Simulation summary

Crystal, Space group, Case, measured, Theory, Remark, Result
monoclinic Ga2Au2ScY, C2/m, -, -, OFR2, -, DOS within ~0.4 eV of E_F 0.450 states/eV per atom
orthorhombic Mo4CaBaO8, Amm2, "uniaxial ε_[001] = +3.6%, ε_⊥ = 0", -, HISS+SOC, -, DOS within ~0.4 eV of E_F 0.205 states/eV per atom
cubic SnAuSb, F-43m, -, -, HSE06, doubtful, DOS within ~0.4 eV of E_F 0.253 states/eV per atom
trigonal Sn2Ta2S7Se, P3m1, "uniaxial ε_[11-20] = +1.5%, ε_⊥ = 0", -, HSE06+D3(BJ), -, DOS within ~0.4 eV of E_F 0.243 states/eV per atom; strain energy per atom 2.231 meV/atom; stress along the uniaxial loading direction (positive for tension) 2.281 GPa
L10 PtCr, P4/mmm, -, "PtCr (CuAuI type, P4/mmm): ordered moment = 2.24 μB (for Cr, 300 K, atomically ordered)", LDA, -, DOS within ~0.4 eV of E_F 0.969 states/eV per atom; largest atomic spin magnetic moment 1.433 Bohr magnetons
orthorhombic MoW2TaSi8, Pmmm, -, -, rMS-RPBEl, -, DOS within ~0.4 eV of E_F 0.210 states/eV per atom
tetragonal Ga2Co, P4/mmm, -, -, vdW-DF3-opt2, -, DOS within ~0.4 eV of E_F 0.538 states/eV per atom
cubic Co3MnSe4, P-43m, -, -, PBEsol+SOC, doubtful, DOS within ~0.4 eV of E_F 1.071 states/eV per atom; largest atomic spin magnetic moment 2.650 Bohr magnetons; largest single-atom μ_orb (magnitude) 0.170 Bohr magnetons
orthorhombic TiTa3Si8, C222, -, -, SCAN+rVV10, -, DOS within ~0.4 eV of E_F 0.294 states/eV per atom; ΔH_mix relative to TiSi2 (Fddd) and TaSi2 (Fddd) -8.914 meV/atom
cubic ordered Hf0.5Ti0.5Ni2, F-43m, -, -, MS1, -, DOS within ~0.4 eV of E_F 0.956 states/eV per atom
tetragonal Ta2ZnSe6, P4_2/mnm, -, -, WC, -, DOS within ~0.4 eV of E_F 0.349 states/eV per atom
hexagonal Nb2TiN3, P6_3/mmc, -, -, vdW-DF3-opt2, -, DOS within ~0.4 eV of E_F 0.364 states/eV per atom
TiNiPd2, P4/mmm, -, -, HSE06, -, DOS within ~0.4 eV of E_F 0.512 states/eV per atom; maximum phonon frequency at Γ (simulation cell) 262.6 cm^-1; ΔH_mix relative to TiNi3 (Pm-3m) and TiPd3 (Pm-3m) 35.95 meV/atom
orthorhombic Ir5Re, Cmmm, -, -, rev-vdW-DF2, -, DOS within ~0.4 eV of E_F 0.774 states/eV per atom
cubic IrCr3N, Pm-3m, -, -, GGA-PBEsol, -, DOS within ~0.4 eV of E_F 1.169 states/eV per atom
orthorhombic BiZn2BaP, F222, -, -, GGA-PBEsol, -, DOS within ~0.4 eV of E_F 0.262 states/eV per atom; maximum phonon frequency at Γ (simulation cell) 214.9 cm^-1; ΔH_mix relative to BaZn2Bi2 (I4/mmm) and BaZn2P2 (I4/mmm) 87.40 meV/atom